Q: What does r²SCAN+D3(BJ)-ATM give for P at the N position (site 2 of 4) in trigonal Ti2ZrN3 [P-3m1, no. 164] (site fraction 1/24) (remark: doubtful: it includes the strain energy of another functional's geometry)?
A: The ΔE_sub is 3.58 eV.

Q: What does GGA-PBEsol give for Lu at the Ba position (12-fold site) in trigonal Nb2SrBa3O9 [P-3m1, no. 164] (site fraction 1/9) (remark: doubtful: the moment doesn't fit the electron count, so bands are partly filled on this k-mesh)?
A: The net spin magnetic moment per cell is 0.782 μ_B and the largest single-site spin moment (m_max) is 0.059 μ_B.

Q: What does GGA-PBEsol give for monoclinic ordered ZnGeP1.5As0.5 [C2, no. 5]?
A: The average electron effective mass is 0.22 m_0.

Q: What does HSE give for rhombohedral Ga6Au6NiCo2 [R3, no. 146] (remark: doubtful: it includes the strain energy of another functional's geometry)?
A: The E_mix (ref. CoAu2Ga2 and NiAu2Ga2, both P3m1) is 167.9 meV/atom.

Q: What does SevenNet-l3i5 (machine-learned potential) give for tetragonal Ru2CaGeAs [I4mm, no. 107]?
A: The elastic tensor component C44 is 28.01 GPa, the Poisson's ratio νH in the Hill approximation is 0.343, the isotropic aggregate VP is 4.651 km s⁻¹, the polycrystalline shear wave velocity is 2.273 km s⁻¹ and the Debye temperature from elastic wave velocities is 287.0 K.

Q: What does MS-PBEl give for tetragonal IrTiO4 [I41md, no. 109]?
A: The V/N is 10.8 Å^3/atom.

Task: estimate the optPBE-vdW result for a neutral Zn vacancy in MgCdZnSe3 [P3m1] (54-atom cell) (remark: doubtful: the moment doesn't fit the electron count, so bands are partly filled on this k-mesh).
Answer: computed largest Eg near the Fermi energy 1.139 eV and computed occupied-unoccupied gap 0.000 eV

Task: estimate the SevenNet-0 (machine-learned potential) result for tetragonal TlLi2AsSe4 [I-42m, no. 121] (remark: doubtful: it relaxed to a cell whose proportions differ from the given one's by over 8%).
Answer: V/N 25.8 Å^3/atom

Task: estimate the r²SCAN result for a neutral P vacancy (next to 4 In) in In5AlP2As4 [Cm] (36-atom cell).
Answer: average outward displacement of the defect's nearest neighbors -0.214 Å and largest atomic shift in the host crystal 0.688 Å

Q: What does r²SCAN+rVV10 give for Mo at the Sn position in α-SnO (site fraction 1/16)?
A: The density of states N(E) averaged over approximately EF ± 0.4 eV is 0.079 states/eV per atom, the spin polarisation in the vicinity of the Fermi level is 70.90 % and the net spin magnetic moment per cell is 3.938 μ_B.

Q: What does GW (G0W0 from HSE06) give for Ga at the Sn position (site 2 of 2) in rhombohedral MgGeSn2O6 [R3, no. 146] (site fraction 1/8) (remark: doubtful)?
A: The computed largest Eg near the Fermi energy is 2.088 eV.

Q: What does GGA-PBEsol give for a neutral S-on-C antisite (next to 3 Hf and 3 Zr) in trigonal ordered Hf1.5Zr0.5CS [P3m1, no. 156] (32-atom cell, chemical potentials of the pure elements)?
A: The defect formation energy is 0.58 eV.